DFT (PBEsol) gives ordered BaCuP0.5As0.5 in No. 187 a formation energy of -0.8 eV per atom.

r2SCAN+SOC gives VSn3Se8 in P-3m1 a density of states within about 0.4 eV of the Fermi level of 0.289 states/eV per atom, a largest spin moment on one atom of 1.717 μB and a largest orbital moment on one atom, in size of 0.046 μB.

DFT (PBEsol) predicts that Ba2 Br1 Na1 O6 in No. 225 has a computed smallest direct gap of 0.820 eV.

DFT (PBEsol) gives Au3 Nb4 in No. 191 a volume of 17 Å³ per atom.

SevenNet-0 (machine-learned potential) gives Ga1 Pu1 in No. 139 (remark: doubtful) a formation energy of -0.2 eV per atom.

DFT (PBEsol) gives Hf2 In1 Sc4 Tl1 in No. 123 ((001) in-plane biaxial strain of +1.5%) a computed band gap of 0.0 eV.

DFT (PBEsol) predicts that As1 N5 Sc6 in No. 157 ((0001) in-plane biaxial strain of +0.5%) has an energy relative to the unstrained cell of 0.209 meV/atom and a mean in-plane stress, positive in tension of 0.434 GPa.

hybrid DFT (HSE06) gives NbGeO4 in Cmmm (-1% biaxial strain in the (001) plane) a computed band gap of 0.0 eV.

PET-OMat-S (machine-learned potential) predicts that Pu1 Rh3 in No. 221 ((111) in-plane biaxial strain of +3.6%) has an energy relative to the unstrained cell of 35.33 meV/atom and a mean in-plane stress, positive in tension of 9.046 GPa.

vdW-DF3-opt1 gives Al4 Pt1 Ru2 in No. 166 a volume of 15 Å³ per atom.

In experiments on unstrained Se (trigonal, P3121), the hole mass is 1.4 m_e (density-of-states). DFT-LDA predicts that Se in No. 20 (ε_[010] = -1%, uniaxial) (remark: doubtful: it relaxed to a cell whose proportions differ from the given one's by over 8%) has a hole mass (harmonic mean over directions) of 0.521 m_e, an energy relative to the unstrained cell of 0.104 meV/atom and a uniaxial stress, positive in tension of -0.239 GPa.

DFT-LDA predicts that Cd1 In1 Li2 in No. 216 has a density of states within about 0.2 eV of the Fermi level of 0.259 states/eV per atom and a mean Fermi velocity of 10.87 10⁵ m/s.

HSEsol predicts that Cd2 Co1 N1 Pt1 in No. 123 has an elastic constant C33 of 495.6 GPa, an elastic constant C44 of 45.96 GPa, a Poisson's ratio (Hill average) of 0.389, a longitudinal speed of sound in a polycrystal of 4.171 km/s, a transverse speed of sound in a polycrystal of 1.778 km/s and an elastic Debye temperature of 244.6 K.

DFT (r2SCAN) gives ordered Al0.625Ga0.375N in No. 21 (ε_[100] = +1.5%, uniaxial) an electron effective mass of 0.35 electron masses.

DFT (PBEsol) gives Hg1 O5 Pb4 in No. 87 a formation energy of -0.9 eV per atom.

hybrid DFT (HSE06) predicts that Au1 F6 Ga1 Na2 in No. 12 ((100) in-plane biaxial strain of -0.5%) has an electron effective mass of 0.80 electron masses.

GAM predicts that C10H10Br4 in No. 14 (4 GPa) has a computed smallest direct gap of 2.697 eV.

When Kr (Fm-3m) is measured, the electron mass is 0.5 m_e (solid, from Wannier series of methyl iodide impurity, impurity absorption spectra). MGGAC predicts that fcc Kr has an electron effective mass of 0.50 electron masses.

DFT (r2SCAN) predicts that Mg2 O4 Sn1 in No. 12 has a hole mass (harmonic mean over directions) of 2.535 m_e.

r2SCAN+rVV10 gives Ag1 Bi1 Sn1 in No. 107 (remark: doubtful: the k-mesh, or the interpolation on it, may be too coarse) a lattice constant a of 3.347 Å and a lattice constant c of 13.31 Å.

hybrid DFT (HSE06) predicts that Ag1 Pd2 Zr1 in No. 194 has a density of states within about 0.2 eV of the Fermi level of 0.428 states/eV per atom, a shear modulus (Hill average) of 29.96 GPa, a Young's modulus (Hill average) of 84.03 GPa, an elastic constant C11 of 196.3 GPa, an elastic constant C12 of 128.2 GPa and an elastic constant C13 of 107.3 GPa.

HISS predicts that Sr3PbH2 in Cmcm has a transverse speed of sound in a polycrystal of 2.060 km/s and an elastic Debye temperature of 224.8 K.

optPBE-vdW predicts that Hf3 O1 P1 in No. 63 has a volume of 16 Å³ per atom.

DFT (r2SCAN) gives Co6 Hf2 Sc3 Ta1 in No. 65 (constrained to the Sc3Hf2TaIr6 lattice) a mean distance to the nearest neighbour of 2.730 Å and a mean distance from the Co site to its 12 nearest neighbours of 2.903 Å.